Calculated properties

We ran transition-state theory on PBEsol with r2SCAN+rVV10's prefactor on a single Ir adatom at a close-packed step of W(110) (remark: the same calculation in r2SCAN+rVV10 missed its lab check on barriers) and found that its rate constant k(25 °C) per path for descent of the step by hopping is 2.8e-10 s⁻¹ and its rate constant k(100 °C) per path for descent of the step by hopping is 6.2e-06 s⁻¹. When a lone Au adatom on stepped Ir(111) at the B step (triangular microfacet) is calculated with transition-state theory on RPBE with r2SCAN+rVV10's prefactor (remark: the same calculation in r2SCAN+rVV10 missed its lab check on barriers), the rate constant k(25 °C) per path for descent of the step by hopping is 7.8e+08 s⁻¹, the rate constant k(100 °C) per path for descent of the step by hopping is 3.4e+09 s⁻¹, the rate constant k(250 °C) per path for descent of the step by hopping is 1.8e+10 s⁻¹ and the rate constant k(400 °C) per path for descent of the step by hopping is 4.7e+10 s⁻¹. We ran transition-state theory on PBEsol with r2SCAN+rVV10's prefactor on a single Ir adatom at a close-packed step of Pt(100) (remark: the same calculation in r2SCAN+rVV10 missed its lab check on barriers; the adatom is metastable, as it's lower once it enters or rearranges the surface; functionals disagree on its spin) and found that its rate constant k(25 °C) per path for descent of the step by hopping is 2.3e-15 s⁻¹, its rate constant k(100 °C) per path for descent of the step by hopping is 6.1e-10 s⁻¹, its rate constant k(250 °C) per path for descent of the step by hopping is 0.00095 s⁻¹ and its rate constant k(400 °C) per path for descent of the step by hopping is 2.6 s⁻¹. We ran transition-state theory on RPBE with r2SCAN+rVV10's prefactor on the isolated Ni adatom on Os(0001) at an A step (square microfacet) (remark: the same calculation in r2SCAN+rVV10 missed its lab check on barriers) and found that its rate constant k(25 °C) per path for descent of the step by hopping is 92000 s⁻¹, its rate constant k(100 °C) per path for descent of the step by hopping is 3.1e+06 s⁻¹, its rate constant k(250 °C) per path for descent of the step by hopping is 1.7e+08 s⁻¹ and its rate constant k(400 °C) per path for descent of the step by hopping is 1.6e+09 s⁻¹.